Calculated properties

- reaction Ir(CH2CHCHCH2)(Cp)* → Ir(cyclo[CCHCHCHCH])(CH2CHCHCH2)* + H* on Ir(211) precovered with 7.7 NH per nm², lateral cell area: 1.82 nm²: harmonic transition-state theory on RPBE//rev-vdW-DF2 (remark: any barrier to entering the layer is left out; may be too fast, as any rise to the separated fragments isn't counted) log10 of the reaction probability per collision from the gas (300 °C, if the layer doesn't block it) -23.7
- reaction Co(acac)2* → Co(acac)* + acac* on Co/Si-terminated CoSi(100) precovered with 14.1 Si per nm², 1.56 nm² cell, acac: acetylacetonate: harmonic transition-state theory on rev-vdW-DF2 (remark: this method missed its lab check on clean surfaces' barriers; the surface itself rearranges; DFT didn't follow the whole path; may be too fast, as any rise to the separated fragments isn't counted) log10 of the reaction probability per collision from the gas (300 °C) 0.0
- the reaction WO2Cl2* → WO2Cl* + Cl* on Si-terminated tetragonal WSi2(112) precovered with 14.5 Si per nm², 1.24 nm² cell: harmonic transition-state theory on rev-vdW-DF2 (remark: this method missed its lab check on clean surfaces' barriers; the search may have missed a lower arrangement of the layer; may be too fast, as any rise to the separated fragments isn't counted) log10 of the reaction probability per collision from the gas (300 °C) 0.0
- MoO2Cl2* → MoOCl2* + O* on Mo(110) precovered with 14.3 Al/nm², lateral cell area: 1.12 nm²: harmonic transition-state theory on RPBE//rev-vdW-DF2 (remark: may be too fast, as any rise to the separated fragments isn't counted) log10 of the reaction probability per collision from the gas (300 °C) 0.0
- SiH3N(CH3)2* → N(CH3)2* + SiH3* on Si-terminated NbSi2(10-12) with 7.8 CH3 nm⁻² preadsorbed, lateral cell area: 1.53 nm²: harmonic transition-state theory on r2SCAN+rVV10//rev-vdW-DF2 (remark: the same calculation in rev-vdW-DF2 missed its lab check on clean surfaces' barriers; the saddle has no imaginary mode on a rigid slab; the surface itself rearranges; the layer rearranges into a higher form than its reference, and a lower one may exist; may include a further rebuilding of the surface; may be too fast, as any rise to the separated fragments isn't counted) log10 of the reaction probability per collision from the gas (300 °C, if the layer doesn't block it) -17.2
- reaction AlH3(N(CH3)3)* → AlH2(N(CH3)3)* + H* on Al/Ir-terminated IrAl(110) precovered with 2.9 PF3 per nm², lateral cell area: 1.02 nm²: harmonic transition-state theory on optB88-vdW//rev-vdW-DF2 (remark: the same calculation in rev-vdW-DF2 missed its lab check on clean surfaces' barriers; may be too fast, as any rise to the separated fragments isn't counted) log10 of the reaction probability per collision from the gas (300 °C, if the layer doesn't block it) 0.0
- CH3CH2OH(ads) → CH3CHOH(ads) + H(ads) on chd-precovered (1.9 nm⁻²) Ru(0001), 1.59 nm² cell, chd: 1,3-cyclohexadiene: harmonic transition-state theory on r2SCAN+rVV10//rev-vdW-DF2 (remark: the same calculation in rev-vdW-DF2 missed its lab check on clean surfaces' barriers; any barrier to entering the layer is left out) log10 of the reaction probability per collision from the gas (300 °C, if the layer doesn't block it) -3.8
- reaction Ni(CH2CHCH2)(Cp)* → Ni(cyclo[CCHCHCHCH])(CH2CHCH2)* + H* on Ni-terminated δ-Ni2Si(100) (axes b < a < c) precovered with 5.7 CH3 per nm², lateral cell area: 1.05 nm²: harmonic transition-state theory on rev-vdW-DF2 (remark: this method missed its lab check on clean surfaces' barriers; the layer rearranges into a higher form than its reference, and a lower one may exist; the barrier may be too low, as DFT didn't follow the whole path; any barrier to entering the layer is left out; may be too fast, as any rise to the separated fragments isn't counted) log10 of the reaction probability per collision from the gas (300 °C, if the layer doesn't block it) -3.9
- RhCl(PF3)2* → Rh(PF3)2* + Cl* on Rh(111) precovered with 23.5 B/nm², lateral cell area: 1.57 nm²: harmonic transition-state theory on r2SCAN+rVV10//rev-vdW-DF2 (remark: the same calculation in rev-vdW-DF2 missed its lab check on clean surfaces' barriers; the layer has a lower arrangement that the search missed; the surface itself rearranges; the search may have missed a lower arrangement of the layer; no saddle, and the path may rise further; the slab's lower magnetic state isn't used; may be too fast, as any rise to the separated fragments isn't counted) log10 of the reaction probability per collision from the gas (300 °C) 0.0
- reaction Ir(C2H4)2(Cp)* → Ir(cyclo[CCHCHCHCH])(C2H4)2* + H* on Si-terminated IrSi(011) (axes b < a < c): harmonic transition-state theory on RPBE//rev-vdW-DF2 (remark: the barrier may be far too high, as the path may not begin at the reactant's lowest pose) log10 of the reaction probability per collision from the gas (300 °C) -16.1
- step Ni(CH2CHCH2)2* → Ni(CH2CHCH2)(CH2CHCH)* + H* on H-precovered NiAl(110) (Al/Ni termination, 10.7 H nm⁻²), lateral cell area: 0.94 nm²: harmonic transition-state theory on RPBE//rev-vdW-DF2 (remark: the layer rearranges into a higher form than its reference, and a lower one may exist; may be too fast, as any rise to the separated fragments isn't counted) log10 of the reaction probability per collision from the gas (300 °C, if the layer doesn't block it) -23.8
- Si2H6(ad) → SiH3SiH2(ad) + H(ad) on Ni/Si-terminated NiSi(111) precovered with 6.9 × 10¹⁴ Cl atoms/cm², lateral cell area: 1.16 nm²: harmonic transition-state theory on rev-vdW-DF2 (remark: this method missed its lab check on clean surfaces' barriers; the surface itself rearranges; any barrier to entering the layer is left out) log10 of the reaction probability per collision from the gas (300 °C, if the layer doesn't block it) -2.2